DFT results

Crystal & Symmetry & Case & Functional & Result \\
\hline
Zr$_3$ScC$_3$Br$_2$ & P2/c & - & DFT-r2SCAN & magnetic moment per atom 0.0 μB/atom \\
Pd$_3$B & Cmcm & - & r2SCAN, harmonic & lowest zone-center optical phonon frequency from r2SCAN (imaginary modes shown as negative) -24 cm-1; r2SCAN maximum zone-center phonon frequency without the nonanalytic correction 626 cm-1; r2SCAN minimum phonon frequency ω$_{min}$ over cell-doubling modes (< 0 if imaginary) -20 cm-1; phonon ω$_{min}$ (r2SCAN, negative if imaginary, else 0) -24 cm-1; maximum phonon frequency (r2SCAN) 627 cm-1 \\
Au$_4$CuCs (221) surface & Cmmm & - & DFT-r2SCAN & E$_{vac}$ − E$_F$ 2.9 eV \\
L12 Ni3Ge & Pm-3m & (111) surface & RPBE & RPBE ΔE$_{ads}$(*H) -0.77 eV; RPBE ΔE$_{ads}$(*S) -1.49 eV; difference in energy of adsorption (H minus S) at the GGA-RPBE level 0.72 eV \\